Computed values

yttrium scandium sulfide (Y$_{4}$ScS$_{5}$) (space group I4/mmm), $\mathrm{V_{S}}^{×}$ defect (next to 1 Sc and 5 Y), 50-atom simulation cell by HISS => N(E) within ~0.4 eV of E$_{F}$ 0.393 states/eV per atom
Ni3In (space group Pm-3m), Ru substituting for In, 1 in 8 by AM05 => N(E) within ~0.4 eV of E$_{F}$ 1.199 states/eV per atom, spin polarization near the Fermi level -0.59 %, total spin magnetic moment of the cell 0.155 μ_B, highest spin moment of any atom 0.009 μ_B
Ti-Cu-Ag compound Ti$_{4}$Cu$_{3}$Ag$_{3}$ (space group Amm2) by HISS (remark: not the ground state) => N(E) within ~0.4 eV of E$_{F}$ 0.373 states/eV per atom, spin polarization near the Fermi level -3.19 %, highest spin moment of any atom 1.263 μ_B
titanium copper antimonide (Ti$_{10}$CuSb$_{5}$) (space group C2), $\mathrm{O_{i}}^{×}$ defect, 32-atom simulation cell by optPBE-vdW => N(E) within ~0.4 eV of E$_{F}$ 0.899 states/eV per atom
TaMoS$_{3}$Te (space group P2/m) by r2SCAN+rVV10 => N(E) within ~0.4 eV of E$_{F}$ 0.448 states/eV per atom
Mn-Fe-Co compound Mn$_{2}$Fe$_{2}$Co (space group I4/mmm), $\mathrm{Re_{Mn}}$ defect, 1 out of 10 by optB88-vdW => N(E) within ~0.4 eV of E$_{F}$ 1.222 states/eV per atom, spin polarization near the Fermi level 11.17 %, total spin magnetic moment of the cell 42.93 μ_B, highest spin moment of any atom 2.477 μ_B
zirconium zinc nitride (Zr$_{3}$Zn$_{3}$N) (space group Fd$\bar{3}$m) by r2SCAN-L => N(E) within ~0.4 eV of E$_{F}$ 0.648 states/eV per atom
calcium gold zinc silicide (Ca$_{2}$AuZn$_{4}$Si$_{3}$) (space group P$\bar{4}$m2) by rev-vdW-DF2 => N(E) within ~0.4 eV of E$_{F}$ 0.261 states/eV per atom
rhombohedral Sb (space group R-3m), Sc substituting for Sb, 1.85% Sc by LDA (remark: doubtful: the k-mesh, or the interpolation on it, may be too coarse) => N(E) within ~0.4 eV of E$_{F}$ 0.194 states/eV per atom
rock-salt TiN (space group Fm$\bar{3}$m) by TPSS => N(E) within ~0.4 eV of E$_{F}$ 0.418 states/eV per atom
CaPt5Sb (space group P-1), Sn substituting for Sb, 1 in 6 by HSE (remark: doubtful: the cells may differ in a second way, such as a distortion that only some of them made, so their differences needn't come from the stated change) => N(E) within ~0.4 eV of E$_{F}$ 0.476 states/eV per atom
U-Fe-Ga compound UFeGa (space group P$\bar{6}$2m) by r²SCAN (remark: doubtful) => N(E) within ~0.4 eV of E$_{F}$ 1.198 states/eV per atom, spin polarization near the Fermi level 54.85 %, highest spin moment of any atom 2.362 μ_B